formula  space group  functional  calculated VBM–CBM gap [eV]
monoclinic Li3B4O6N  Cc  DFT-HSE06  9.50
BaMn2Te2S  Pmmn  DFT-HSE06  2.96